First-principles data

crystal  symmetry  method  result
InGaPaCl6  P-31c, trigonal  r2SCAN+rVV10  electron effective mass in the ab plane 42 m₀; m_e*[001] 34 m₀
CaPu2Se4  I-42d, tetragonal  DFT-r2SCAN  electron effective mass in the ab plane 19 m₀; m_e*[001] 19 m₀
C6H5AgN2O2S  P2_1/c, monoclinic  r2SCAN+rVV10  m_e*[001] 4.9 m₀; electron mass parallel to the b-axis 37 m₀
SnP3O9  P312  DFT-r2SCAN  electron effective mass in the ab plane 1.3 m₀; m_e*[001] 2.4 m₀
K2UO2S2  C2/m  DFT-r2SCAN  electron mass parallel to the b-axis 3.2 m₀
Ca3Sn2  P4_32_12, tetragonal  DFT-r2SCAN  electron effective mass in the ab plane 0.47 m₀; m_e*[001] 0.61 m₀
Cs3LiFeO4  Cc, monoclinic  r2SCAN+U  electron effective mass m_e* at 23° to [101] 3.9 m₀; electron mass parallel to the b-axis 6.2 m₀; electron effective mass m_e* at 3° to [10−1] 50 m₀
Li2HoSbS4  P2/m  DFT-r2SCAN  electron mass parallel to the b-axis 0.22 m₀; m_e*[001] 0.48 m₀; effective electron mass along a* 10 m₀
LiBrCl4  P-1, triclinic  r2SCAN+rVV10  m_e*[001] 0.20 m₀; electron effective mass m_e* at 12° to [1−10] 3.3 m₀
Na6MoBr12  R-3, rhombohedral  r2SCAN+rVV10  electron effective mass in the ab plane 11 m₀; m_e*[001] 10 m₀
Rb2CdNp2Se6  C2/m, monoclinic  r2SCAN+rVV10  electron effective mass along [100] 17 m₀; electron mass parallel to the b-axis 46 m₀
CaCo(CO3)2  R-3  r2SCAN+U  electron effective mass in the ab plane 7.8 m₀; m_e*[001] 10 m₀
Rb2Yb2BiP  P4mm, tetragonal  r2SCAN+rVV10  electron effective mass in the ab plane 0.86 m₀; m_e*[001] 0.54 m₀
YGeF7  P2_1/c, monoclinic  DFT-r2SCAN  effective mass of electrons along the ab-plane normal 0.75 m₀; electron mass parallel to the b-axis 0.90 m₀; electron effective mass along [100] 0.98 m₀
C28H36O2S4Si2  P-1, triclinic  r2SCAN+rVV10  electron effective mass along [100] 0.31 m₀; effective mass of electrons (7° from the normal to the a–c plane) 41 m₀
Na3HfF7  Cm, monoclinic  DFT-r2SCAN  conduction-band effective mass at 14° from the a axis 0.62 m₀; electron mass parallel to the b-axis 0.64 m₀; electron effective mass along a direction 14° from the reciprocal axis c* 0.65 m₀
Y(NH3)Br3  P-1, triclinic  r2SCAN+rVV10  electron effective mass m_e* at 11° to [01−1] 1.3 m₀; conduction-band effective mass at 12° from the a axis 2.8 m₀; electron effective mass m_e* at 10° to [1−1−1] 7.2 m₀
gehlenite dicalcium aluminosilicate  -  DFT-r2SCAN  electron effective mass in the ab plane 0.46 m₀; m_e*[001] 0.52 m₀
C16H16BrNO5  P2_1, monoclinic  r2SCAN+rVV10  electron mass parallel to the b-axis 13 m₀; effective mass of conduction electrons along a direction inclined 6° to the reciprocal lattice vector a* 14 m₀
C16H16N2O4Se  C2/c, monoclinic  r2SCAN+rVV10  effective electron mass at 5° to the c direction 10 m₀
lead hafnium oxide  Pbam, orthorhombic  DFT-r2SCAN  m_e*[001] 0.25 m₀; electron mass parallel to the b-axis 0.45 m₀; electron effective mass along [100] 0.53 m₀
TlBeGaCl4  P21/m  r2SCAN+rVV10  electron mass parallel to the b-axis 0.52 m₀; conduction-band effective mass at 14° from the a axis 0.55 m₀; electron effective mass along a direction 14° from the reciprocal axis c* 0.90 m₀
KEu(SO4)F  P-1  DFT-r2SCAN  electron effective mass m_e* at 8° to [101] 0.55 m₀; electron effective mass m_e* at 7° to [110] 0.57 m₀; electron effective mass m_e* at 5° to [1−1−1] 0.58 m₀
Y4U2O11  C2  r2SCAN+U  electron effective mass m_e* at 2° to [10−1] 18 m₀; electron effective mass m_e* at 27° to [101] 26 m₀